Simulation summary

Q: What does RPBE give for Co3Cu5 (P4/mmm) (pH: 0, face: (0 0 1))?
A: The electrosorption potential of H in RPBE is -0.14 V and the RPBE electrosorption valence of hydrogen is 1.